r²SCAN predicts that Ca3Cu2Ga4 (space group C2/m) has a free-carrier plasma frequency of 3.57 eV, a Fermi-surface rms average of vF of 4.54 ×10⁵ m/s, a resistivity–mean free path product (ρλ) of 18.9 ×10⁻¹⁶ Ω m², a smallest principal plasma frequency of 2.95 eV, a maximum plasma frequency of 4.28 eV and a ρ0λ along the best axis of 13.9 ×10⁻¹⁶ Ω m².
r²SCAN predicts that NpIr2B2C (space group I4/mmm, #139) has a free-carrier plasma frequency of 4.35 eV, a Fermi-surface rms average of vF of 4.98 ×10⁵ m/s, a resistivity–mean free path product (ρλ) of 13.9 ×10⁻¹⁶ Ω m², a smallest principal plasma frequency of 3.90 eV, a maximum plasma frequency of 4.56 eV and a ρ0λ along the best axis of 13.2 ×10⁻¹⁶ Ω m².
r²SCAN predicts that BaPd2As2 (space group P4/nmm, #129) has a free-carrier plasma frequency of 4.07 eV, a Fermi-surface rms average of vF of 4.86 ×10⁵ m/s, a resistivity–mean free path product (ρλ) of 16.4 ×10⁻¹⁶ Ω m², a smallest principal plasma frequency of 1.29 eV, a maximum plasma frequency of 4.91 eV and a ρ0λ along the best axis of 11.4 ×10⁻¹⁶ Ω m².
r²SCAN gives PaSc3Tc3 (space group R3m, #160) a free-carrier plasma frequency of 3.40 eV, a Fermi-surface rms average of vF of 3.05 ×10⁵ m/s, a resistivity–mean free path product (ρλ) of 14.4 ×10⁻¹⁶ Ω m², a smallest principal plasma frequency of 3.26 eV, a maximum plasma frequency of 3.47 eV and a ρ0λ along the best axis of 13.8 ×10⁻¹⁶ Ω m².
r²SCAN gives La6Ni2Ir (space group P21/c, #14) a free-carrier plasma frequency of 1.85 eV, a Fermi-surface rms average of vF of 2.09 ×10⁵ m/s, a resistivity–mean free path product (ρλ) of 32.8 ×10⁻¹⁶ Ω m², a smallest principal plasma frequency of 1.68 eV, a maximum plasma frequency of 2.00 eV and a ρ0λ along the best axis of 28.2 ×10⁻¹⁶ Ω m².
r²SCAN predicts that La2IrPtIn4 (space group Amm2, #38) has a free-carrier plasma frequency of 3.37 eV, a Fermi-surface rms average of vF of 4.13 ×10⁵ m/s, a resistivity–mean free path product (ρλ) of 19.6 ×10⁻¹⁶ Ω m², a smallest principal plasma frequency of 3.30 eV, a maximum plasma frequency of 3.46 eV and a ρ0λ along the best axis of 19.0 ×10⁻¹⁶ Ω m².
r²SCAN predicts that ZrNi12 (space group I4/mmm, #139) has a free-carrier plasma frequency of 3.77 eV, a Fermi-surface rms average of vF of 2.29 ×10⁵ m/s, a resistivity–mean free path product (ρλ) of 10.2 ×10⁻¹⁶ Ω m², a smallest principal plasma frequency of 3.56 eV, a maximum plasma frequency of 4.15 eV and a ρ0λ along the best axis of 8.34 ×10⁻¹⁶ Ω m².
r²SCAN predicts that Nb2FePt (space group P4/mmm, #123) has a free-carrier plasma frequency of 5.17 eV, a Fermi-surface rms average of vF of 4.93 ×10⁵ m/s, a resistivity–mean free path product (ρλ) of 9.69 ×10⁻¹⁶ Ω m², a smallest principal plasma frequency of 4.38 eV, a maximum plasma frequency of 5.52 eV and a ρ0λ along the best axis of 8.40 ×10⁻¹⁶ Ω m².
r²SCAN predicts that Nb3PtN (space group Cmcm, #63) has a free-carrier plasma frequency of 3.19 eV, a Fermi-surface rms average of vF of 2.89 ×10⁵ m/s, a resistivity–mean free path product (ρλ) of 15.3 ×10⁻¹⁶ Ω m², a smallest principal plasma frequency of 2.71 eV, a maximum plasma frequency of 3.68 eV and a ρ0λ along the best axis of 11.9 ×10⁻¹⁶ Ω m².
r²SCAN predicts that CaCu3Al2 (space group Cmcm, #63) has a free-carrier plasma frequency of 4.18 eV, a Fermi-surface rms average of vF of 5.62 ×10⁵ m/s, a resistivity–mean free path product (ρλ) of 16.9 ×10⁻¹⁶ Ω m², a smallest principal plasma frequency of 3.98 eV, a maximum plasma frequency of 4.39 eV and a ρ0λ along the best axis of 15.6 ×10⁻¹⁶ Ω m².
r²SCAN predicts that MgNi15Sn4 (space group P4/mmm, #123) has a free-carrier plasma frequency of 2.24 eV, a Fermi-surface rms average of vF of 1.97 ×10⁵ m/s, a resistivity–mean free path product (ρλ) of 24.0 ×10⁻¹⁶ Ω m², a smallest principal plasma frequency of 1.64 eV, a maximum plasma frequency of 2.49 eV and a ρ0λ along the best axis of 19.6 ×10⁻¹⁶ Ω m².
r²SCAN predicts that Zr2Rh5AlB2 (space group P4/mbm, #127) has a free-carrier plasma frequency of 3.99 eV, a Fermi-surface rms average of vF of 4.74 ×10⁵ m/s, a resistivity–mean free path product (ρλ) of 15.4 ×10⁻¹⁶ Ω m², a smallest principal plasma frequency of 1.88 eV, a maximum plasma frequency of 6.38 eV and a ρ0λ along the best axis of 6.43 ×10⁻¹⁶ Ω m².
r²SCAN predicts that V3SiC2 (space group P63/mmc, #194) has a free-carrier plasma frequency of 4.22 eV, a Fermi-surface rms average of vF of 3.33 ×10⁵ m/s, a resistivity–mean free path product (ρλ) of 10.4 ×10⁻¹⁶ Ω m², a smallest principal plasma frequency of 2.72 eV, a maximum plasma frequency of 4.80 eV and a ρ0λ along the best axis of 8.44 ×10⁻¹⁶ Ω m².
r²SCAN predicts that NiPd3Au4 (space group I4/mmm, #139) has a free-carrier plasma frequency of 4.13 eV, a Fermi-surface rms average of vF of 4.41 ×10⁵ m/s, a resistivity–mean free path product (ρλ) of 15.0 ×10⁻¹⁶ Ω m², a smallest principal plasma frequency of 3.84 eV, a maximum plasma frequency of 4.27 eV and a ρ0λ along the best axis of 13.7 ×10⁻¹⁶ Ω m².
r²SCAN gives MnRh5Al4 (space group P4/mmm, #123) a free-carrier plasma frequency of 4.00 eV, a Fermi-surface rms average of vF of 7.27 ×10⁵ m/s, a resistivity–mean free path product (ρλ) of 24.2 ×10⁻¹⁶ Ω m², a smallest principal plasma frequency of 3.52 eV, a maximum plasma frequency of 4.22 eV and a ρ0λ along the best axis of 21.8 ×10⁻¹⁶ Ω m².
r²SCAN gives IrCu5Al6 (space group Immm, #71) a free-carrier plasma frequency of 5.60 eV, a Fermi-surface rms average of vF of 9.32 ×10⁵ m/s, a resistivity–mean free path product (ρλ) of 15.3 ×10⁻¹⁶ Ω m², a smallest principal plasma frequency of 4.97 eV, a maximum plasma frequency of 5.94 eV and a ρ0λ along the best axis of 13.8 ×10⁻¹⁶ Ω m².
r²SCAN gives Sc2PdAl8 (space group P4/mmm, #123) a free-carrier plasma frequency of 4.90 eV, a Fermi-surface rms average of vF of 7.42 ×10⁵ m/s, a resistivity–mean free path product (ρλ) of 15.9 ×10⁻¹⁶ Ω m², a smallest principal plasma frequency of 3.19 eV, a maximum plasma frequency of 5.56 eV and a ρ0λ along the best axis of 12.8 ×10⁻¹⁶ Ω m².
r²SCAN gives Mn2P (space group Pnma) a free-carrier plasma frequency of 2.30 eV, a Fermi-surface rms average of vF of 3.11 ×10⁵ m/s, a resistivity–mean free path product (ρλ) of 31.6 ×10⁻¹⁶ Ω m², a smallest principal plasma frequency of 2.13 eV, a maximum plasma frequency of 2.44 eV and a ρ0λ along the best axis of 27.8 ×10⁻¹⁶ Ω m².
r²SCAN predicts that ScAgAl2 (space group Pnma, #62) has a free-carrier plasma frequency of 1.32 eV, a Fermi-surface rms average of vF of 3.26 ×10⁵ m/s, a resistivity–mean free path product (ρλ) of 99.6 ×10⁻¹⁶ Ω m², a smallest principal plasma frequency of 1.13 eV, a maximum plasma frequency of 1.56 eV and a ρ0λ along the best axis of 73.6 ×10⁻¹⁶ Ω m².
r²SCAN gives Co4Ni5 (space group I4/m, #87) a free-carrier plasma frequency of 6.39 eV, a Fermi-surface rms average of vF of 4.26 ×10⁵ m/s, a resistivity–mean free path product (ρλ) of 7.30 ×10⁻¹⁶ Ω m², a smallest principal plasma frequency of 5.92 eV, a maximum plasma frequency of 7.25 eV and a ρ0λ along the best axis of 4.74 ×10⁻¹⁶ Ω m².
r²SCAN predicts that NbAuZnGa (space group Pmmm, #47) has a free-carrier plasma frequency of 4.34 eV, a Fermi-surface rms average of vF of 5.68 ×10⁵ m/s, a resistivity–mean free path product (ρλ) of 16.0 ×10⁻¹⁶ Ω m², a smallest principal plasma frequency of 3.78 eV, a maximum plasma frequency of 4.65 eV and a ρ0λ along the best axis of 12.9 ×10⁻¹⁶ Ω m².
r²SCAN predicts that NbV5Ru4 (space group P4/mmm, #123) has a free-carrier plasma frequency of 3.53 eV, a Fermi-surface rms average of vF of 2.78 ×10⁵ m/s, a resistivity–mean free path product (ρλ) of 12.3 ×10⁻¹⁶ Ω m², a smallest principal plasma frequency of 1.69 eV, a maximum plasma frequency of 4.16 eV and a ρ0λ along the best axis of 8.83 ×10⁻¹⁶ Ω m².
r2SCAN+rVV10 predicts that Sr3As (space group R-3m, #166) has a free-carrier plasma frequency of 1.89 eV, a Fermi-surface rms average of vF of 3.69 ×10⁵ m/s, a resistivity–mean free path product (ρλ) of 53.1 ×10⁻¹⁶ Ω m², a smallest principal plasma frequency of 1.20 eV, a maximum plasma frequency of 2.15 eV and a ρ0λ along the best axis of 40.9 ×10⁻¹⁶ Ω m².
r²SCAN predicts that Hf3Mo2Au (space group P4/mmm, #123) has a free-carrier plasma frequency of 4.67 eV, a Fermi-surface rms average of vF of 4.31 ×10⁵ m/s, a resistivity–mean free path product (ρλ) of 10.4 ×10⁻¹⁶ Ω m², a smallest principal plasma frequency of 3.37 eV, a maximum plasma frequency of 5.20 eV and a ρ0λ along the best axis of 8.43 ×10⁻¹⁶ Ω m².